kappa-Fe3AlC [Pm-3m] was studied in DFT (PBEsol), where its crystallographic density D_x equals 6.814 g/cm³.

GaAlAs2 [P3m1] was studied in PET-MAD-S 1.6 (machine-learned potential), where its formation energy equals -0.52 eV/atom.

GeSiO4 [Cmmm] (+1.5% uniaxial strain along [100]) was studied in WC, where its theoretical smallest direct gap equals 2.567 eV.

WMo2TiSe8 [P-6m2] was studied in vdW-DF-cx, where its electronic density of states near the Fermi level (within about 0.4 eV) equals 0.187 states/eV per atom.

PbGe7 [P3m1] (-1% uniaxial strain along [0001]) was studied in DFT (PBE), where its electronic density of states near the Fermi level (within about 0.2 eV) equals 0.134 states/eV per atom, its strain energy E_s equals 0.981 meV atom⁻¹ and its applied uniaxial stress (σ > 0 for tension) equals -1.066 GPa.

Sc3Fe2Ge3 [Cmcm] was studied in DFT (PBE), where its formation energy equals -0.63 eV/atom.

TaNb3C2N2 [Cm] (+2% uniaxial strain along [010]) was studied in DFT-LDA, where its a-axis length equals 10.67 Å, its unit-cell parameter b equals 3.679 Å, its lattice constant c equals 6.208 Å, its crystallographic density D_x equals 8.555 g/cm³, its average nearest-neighbor distance ⟨d_NN⟩ equals 2.082 Å and its shortest center-to-vertex distance in the C coordination polyhedron equals 2.100 Å.

Within PET-MAD-S 1.6 (machine-learned potential), PbCdSe2 [Pmn21] is found to have a cell volume per atom of 27.3 Å³/atom.

PbSiP2 [R3m] was studied in hybrid DFT (HSE06), where its theoretical bandgap energy equals 0.71 eV.

Al4GaP7N12 [P3m1] was studied in DFT (PBEsol), where its theoretical bandgap energy equals 0.00 eV.

MgCd2Zn2Te5 [Imm2] (+2% biaxial strain in the (001) plane) was studied in rSCAN, where its directional harmonic mean hole mass ⟨1/m_h*⟩⁻¹ equals 0.271 m0.

Within PET-OMat-S (machine-learned potential), In4Ga3As3Sb4 [Cm] is found to have a θ_D from the mean sound velocity of 227.3 K.